Formula; Case; Method; Remark; Result
a 5-layer stack of WSe2 in AbA BaB AcA BaB AbA stacking; sites lettered from the bottom, anions in capitals; optB86b-vdW; not checked against measurements; "energy of the valence band top measured from the vacuum level above -5.030 eV; conduction band minimum relative to the top vacuum level -3.961 eV"
2D In2S3 monolayer of the α-In2Se3 structure type; relaxed from a polar start, fourfold metal below and sixfold above; DFT (r2SCAN); "not checked against measurements; another form is lower than the polar one"; "energy of the valence band top measured from the vacuum level above -7.408 eV; conduction band minimum relative to the top vacuum level -5.792 eV"
a 5-layer stack of MoS2 in AbA CaC AcA CaC AbA stacking; sites lettered from the bottom, anions in capitals; DFT (LDA); not checked against measurements; "energy of the valence band top measured from the vacuum level above -5.512 eV; conduction band minimum relative to the top vacuum level -4.705 eV"
bilayer H-MoTe2 at 0° twist with the stacking sequence AbA BcB; stacking notation starts at the bottom, capitals mark anions; rev-vdW-DF2 with spin-orbit coupling; not checked against measurements; "valence band maximum at the K point with respect to the top-surface vacuum level -4.955 eV; layer-resolved VBM weight (layer 1, numbered bottom to top) 2 %; layer-resolved VBM weight (layer 2, numbered bottom to top) 98 %; CB edge position (0.57 of the way from the zone centre to K) vs. top vacuum level -4.055 eV; contribution of layer 1 from the bottom to the conduction band minimum 62 %; contribution of layer 2 from the bottom to the conduction band minimum 38 %"
monolayer of GeS isostructural with SnS; ε_zigzag = -2%, armchair axis fixed, relaxed from a polar configuration; r²SCAN+rVV10; not checked against measurements; "vacuum-aligned VBM at Γ (upper-side vacuum) -5.326 eV; CBM at Γ vs. vacuum (top surface) -3.465 eV"
a 5-layer stack of BN in Ab Bc Cb Ac Cb stacking; sites lettered from the bottom, anions in capitals; rev-vdW-DF2; not checked against measurements; "energy of the valence band top measured from the vacuum level above -5.905 eV; conduction band minimum relative to the top vacuum level -1.799 eV"
an antiparallel bilayer of SnS2 on HfS2 in AbC AcB stacking; sites lettered from the bottom, anions in capitals, strained to a common lattice; r²SCAN+rVV10; not checked against measurements; "vacuum-aligned VBM at Γ (upper-side vacuum) -6.750 eV; layer-resolved VBM weight (layer 1, numbered bottom to top) 99 %; layer-resolved VBM weight (layer 2, numbered bottom to top) 1 %; conduction band edge at M with respect to the vacuum level above the slab -5.160 eV; contribution of layer 1 from the bottom to the conduction band minimum 1 %; contribution of layer 2 from the bottom to the conduction band minimum 99 %"
van der Waals heterostructure of monolayer SnSe2 on polar monolayer Ga2Se3 (α-In2Se3 structure); 1×1-on-1×1 heterostructure, misfit strain in the polar layer, its tetrahedral side in contact, its dipole directed toward SnSe2; HSE06 on r²SCAN+rVV10 geometries; not checked against measurements; "valence band maximum at 0.33 of the way from Γ to M relative to the upper vacuum level -5.460 eV; layer-resolved VBM weight (layer 1, numbered bottom to top) 100 %; layer-resolved VBM weight (layer 2, numbered bottom to top) 0.00 %; conduction band edge at M with respect to the vacuum level above the slab -5.056 eV; contribution of layer 1 from the bottom to the conduction band minimum 3 %; contribution of layer 2 from the bottom to the conduction band minimum 97 %"
stack of 4 MoSe2 monolayers arranged as AbA CaC AcA CaC; stacking notation starts at the bottom, capitals mark anions; r²SCAN+rVV10; not checked against measurements; "vacuum-aligned VBM at Γ (upper-side vacuum) -5.246 eV; layer-resolved VBM weight (layer 1, numbered bottom to top) 14 %; layer-resolved VBM weight (layer 2, numbered bottom to top) 43 %; layer-resolved VBM weight (layer 3, numbered bottom to top) 35 %; layer-resolved VBM weight (layer 4, numbered bottom to top) 8 %; CB edge position (0.56 of the way from the zone centre to K) vs. top vacuum level -4.129 eV"
α-In2Se3 homobilayer in the AcBbA BcCaB configuration with both tetrahedrally coordinated sides at the interface; under +1% biaxial strain, stacking listed bottom to top, anions in uppercase; r²SCAN+rVV10; "not checked against measurements; a layer's own planes slip at some shifts, so it may keep its form only by symmetry"; "valence band maximum at 0.30 of the way from Γ to M relative to the upper vacuum level -6.756 eV; layer-resolved VBM weight (layer 1, numbered bottom to top) 78 %; layer-resolved VBM weight (layer 2, numbered bottom to top) 22 %; CBM at Γ vs. vacuum (top surface) -5.860 eV; contribution of layer 1 from the bottom to the conduction band minimum 48 %; contribution of layer 2 from the bottom to the conduction band minimum 52 %"
an antiparallel bilayer of CdBr2 on InSe in AbbA BaC stacking; sites lettered from the bottom, anions in capitals, strained to a common lattice; optB86b-vdW; not checked against measurements; "energy of the valence band top measured from the vacuum level above -6.075 eV; conduction band minimum relative to the top vacuum level -4.565 eV"
4-layer stack of InSe in AbbA BccB CaaC AccA stacking; stacking notation starts at the bottom, capitals mark anions; rev-vdW-DF2; not checked against measurements; "energy of the valence band top measured from the vacuum level above -5.643 eV; conduction band minimum relative to the top vacuum level -5.041 eV"